monoclinic Sr3Th2ZrP6 (strontium thorium zirconium phosphide) (space group No. 12)
functional: r2SCAN+rVV10 shifted to the HSE06 gap
refractive index at long wavelengths: 3.54
electronic permittivity: 12.5
refractive index at 589 nm: 3.71
birefringence at long wavelengths: 0.336
birefringence at 589 nm: 0.880
onset of direct absorption at 1 per μm: 1.01 eV